According to rev-vdW-DF2 on r2SCAN+rVV10 geometries, the reaction Si-O + HCl → Si-Cl + H-O of one molecule with one Si-O bond in porous organosilicate glass (SiCOH) with two methyl groups to three Si (modelled as Si27C18O45H54) (at one 1.61 Å bond picked as typical, with the attacked Si bonded to 4 O, and the leaving O to 2 Si at an angle of 149° to the bond) (remark: barely checked against measurements; the glass is a bond-switching model; probably about 0.2 eV too low, to judge by coupled cluster on molecules) has a transition-state energy (relative to the free gas and the empty glass) of 1.31 eV and an activation barrier (from the molecule's lowest state beside the bond) of 1.70 eV.

According to rev-vdW-DF2//r2SCAN+rVV10, the reaction Hf(NEtMe)4 → Hf(NEtMe)3* + NEtMe* (Hf(NEtMe)4 = tetrakis(ethylmethylamido)hafnium) at a full inhibitor layer of pyridine (bound by pyridine → C5H4N* + ½ H2; 4.7 per nm²) on bare Cu(111) (1.48 nm² cell) (remark: not checked against measurements; a surface atom is drawn up, over an unknown barrier; from a constrained structure, not a true saddle) has a transition-state energy (relative to the separated reactants) of 2.86 eV, an activation barrier (from the adsorbed state) of 3.50 eV and a shift of the transition-state energy by the inhibitor (inhibited less uninhibited surface, each at its best site) of 3.73 eV.

At the HSE06-D3(BJ)//r2SCAN+rVV10 level, the reaction O-H* + MoOF4 → O-MoOF3* + HF at a full inhibitor layer of acetylacetone (enol) (bound by Hacac + OH* → C5H7O2* + H2O; 3.6 per nm²), less one molecule per cell, on non-crystalline Al₂O₃ with 7.2 surface OH groups per square nanometer (A = 1.11 nm² per cell) (remark: not checked against measurements; one patch of a glass that a learned potential made; the slab has a lower form; the top may be a constrained point on the way into the layer) shows a transition-state energy (relative to the separated reactants) of -0.46 eV and a shift of the transition-state energy by the inhibitor (inhibited less uninhibited surface, each at its best site) of 0.86 eV.

According to r2SCAN+rVV10, the reaction [C2F3O2]* + MoO2Cl2 → Cl* + [C2F3O2]MoO2Cl at a full inhibitor layer of CF3COOH (bound by CF3COOH + NH2* → C2O2F3* + NH3; 3.4 per nm²), less one molecule per cell, on amorphous Si₃N₄ surface with 4.3 NH₂ nm⁻² and 4.3 NH nm⁻² (A = 1.16 nm² per cell) (remark: not checked against measurements; its edge-sharing tetrahedra may be unusually reactive; one patch of a glass that a learned potential made; the slab has a lower form) has a transition-state energy (relative to the separated reactants) of 1.01 eV, an activation barrier (from the adsorbed state) of 1.99 eV, a reaction energy (from the separated reactants to the adsorbed products) of 0.02 eV and a reaction energy (from the separated reactants to the separated products) of 0.64 eV.

At the optB88-vdW//r2SCAN+rVV10 level, the reaction O-H* + AlMe2(OiPr) → O-AlMe2* + iPrOH (AlMe2(OiPr) = isopropoxodimethylaluminium) at a full inhibitor layer of bis(dimethylamino)dimethylsilane (bound by SiMe2(NMe2)2 + H* → SiC4H12N* + C2H7N; 2.1 per nm²), less one molecule per cell, on amorphous SiO2 with 4.1 OH per nm² (1.45 nm² cell) (remark: not checked against measurements; one patch of a glass that a learned potential made; the reference layer relaxed to a lower form; the slab has a lower form) shows a transition-state energy (relative to the separated reactants) of -1.00 eV, an activation barrier (from the adsorbed state) of 0.69 eV, a reaction energy (from the separated reactants to the adsorbed products) of -1.86 eV and a reaction energy (from the separated reactants to the separated products) of -0.36 eV.

At the r2SCAN+rVV10 level, the reaction [C6H13S]* + HfCp(NMe2)3 → NMe2* + [C6H13S]Hf(C5H5)(NMe2)2 (HfCp(NMe2)3 = (cyclopentadienyl)tris(dimethylamido)hafnium) at a full inhibitor layer of hexanethiol (bound by HexSH → C6H13S* + ½ H2; 5.7 per nm²), less one molecule per cell, on bare Ru(0001) (1.57 nm² cell) (remark: not checked against measurements; from a constrained structure, not a true saddle) shows a transition-state energy (relative to the separated reactants) of 5.10 eV and an activation barrier (from the adsorbed state) of 5.82 eV.

At the HSE06-D3(BJ)//r2SCAN+rVV10 level, the reaction O-H* + Ru(EtCp)2 → O-Ru(EtCp)* + EtCpH (Ru(EtCp)2 = bis(ethylcyclopentadienyl)ruthenium) at a full inhibitor layer of butylphosphonic acid (bound by BuPO3H2 + OH* → PC4H10O3* + H2O; 4.5 per nm²), less one molecule per cell, on monoclinic ZrO₂(-111), hydroxylated (4.5 bridging OH per nm²) (A = 1.33 nm² per cell) (remark: not checked against measurements; from a constrained structure, not a true saddle; the reference layer relaxed to a lower form) shows a transition-state energy (relative to the separated reactants) of 4.67 eV, an activation barrier (from the adsorbed state) of 5.64 eV and a shift of the transition-state energy by the inhibitor (inhibited less uninhibited surface, each at its best site) of 3.89 eV.

At the ωB97M-V//r2SCAN+rVV10 level, the reaction O-H* + HfCl4 → O-HfCl3* + HCl at a full inhibitor layer of butylphosphonic acid (bound by BuPO3H2 + OH* → PC4H10O3* + H2O; 3.3 per nm²) on non-crystalline HfO₂ with 6.7 surface OH groups per square nanometer (A = 1.19 nm² per cell) (remark: not checked against measurements; one patch of a glass that a learned potential made; the top may be a constrained point on the way into the layer) shows a transition-state energy (relative to the separated reactants) of -0.59 eV, an activation barrier (from the adsorbed state) of 0.98 eV and a shift of the transition-state energy by the inhibitor (inhibited less uninhibited surface, each at its best site) of 1.01 eV.

According to r2SCAN+rVV10, the reaction HfCl4 → HfCl4* (between the inhibitors) at a full inhibitor layer of acetylacetone (enol) (bound by Hacac → C5H7O2* + ½ H2; 3.4 per nm²), less one molecule per cell, on clean TiN(100) surface (A = 1.78 nm² per cell) (remark: not checked against measurements; the top may be a constrained point on the way into the layer) has a transition-state energy (relative to the separated reactants) of -1.12 eV.

At the r2SCAN+rVV10 level, the reaction Mo(MeCp)(CO)2(NO) → Mo(MeCp)(CO)(NO)* + CO* (Mo(MeCp)(CO)2(NO) = dicarbonyl(methylcyclopentadienyl)(nitrosyl)molybdenum) at a full inhibitor layer of butanethiol (bound by BuSH → C4H9* + S* + ½ H2; 2.7 per nm²) on bare W(110) (1.48 nm² cell) (remark: not checked against measurements; the inhibitors move aside, over an unknown barrier; the top may be a constrained point on the way into the layer) shows a transition-state energy (relative to the separated reactants) of 0.21 eV and a shift of the transition-state energy by the inhibitor (inhibited less uninhibited surface, each at its best site) of 6.82 eV.

At the r2SCAN+rVV10 level, the reaction MoCl5 → MoCl5* (between the inhibitors) at a full inhibitor layer of butanethiol (bound by BuSH → C4H9S* + ½ H2; 5.9 per nm²) on clean Mo(110) surface (A = 1.54 nm² per cell) (remark: not checked against measurements; the inhibitors move aside, over an unknown barrier; the top may be a constrained point on the way into the layer) shows a transition-state energy (relative to the separated reactants) of 0.87 eV.